r2SCAN molecular dynamics predicts that one impact of a neutral 25 eV Ar atom on clean monoclinic HfO₂(-111) surface (incident along the normal, aimed at a point 0.1 Å from the highest Hf atom, on a line that passes 1.69 Å from O at the top and 0.10 Å from Hf 0.9 Å below the top, slab at 0 K) (remark: not checked against measurements; one trajectory, not a mean) has a final count N_broken of broken slab bonds of 0.00.
r2SCAN molecular dynamics gives one impact of a neutral 25 eV Ar atom on amorphous SiO2 with 4.1 Si-CH3 per nm² (incident along the normal, aimed at a point 0.1 Å from the highest Si atom, on a line that passes 1.28 Å from H 1.7 Å above the top and 1.40 Å from C 0.8 Å above the top, slab at 0 K) (remark: not checked against measurements; a longer run might end differently; one trajectory, not a mean; a learned potential made the glass) a final count N_broken of broken slab bonds of 0.00.
r2SCAN molecular dynamics gives one impact of a neutral 25 eV Ar atom on bare W(110) surface (incident along the normal, aimed at a point 0.1 Å from the middle of the widest gap between the top atoms, on a line that passes 1.57 Å from W at the top and 1.73 Å from W at the top, slab at 0 K) (remark: not checked against measurements; one trajectory, not a mean) a final count N_broken of broken slab bonds of 0.00.
r2SCAN molecular dynamics predicts that one impact of a neutral 50 eV Ar atom on bare Cu(111) surface (incident along the normal, on a line that passes 0.71 Å from Cu at the top and 1.90 Å from Cu at the top, slab at 0 K) (remark: not checked against measurements; one trajectory, not a mean) has a number of the slab's bonds left broken (between the atoms that remain, after relaxing) of 10 and a number of new bonds in the slab (between the atoms that remain, after relaxing) of 5.